Computed values

Compound	Space group	Theory	Result
tetragonal Na2PtCuAl4Ge2	I4/mmm	PBEsol	E_form -0.38 eV atom⁻¹
TlGa5(OH)6F12	P-1	HSE06	theoretical lowest direct bandgap 4.23 eV; theoretical energy gap including spin-orbit interaction 4.07 eV
tetragonal Sr3P2O	P4/mbm	r2SCAN	theoretical lowest direct bandgap 1.39 eV; theoretical energy gap including spin-orbit interaction 0.74 eV
orthorhombic AgTa2O6	Pbcn	HSE06	theoretical band gap 2.21 eV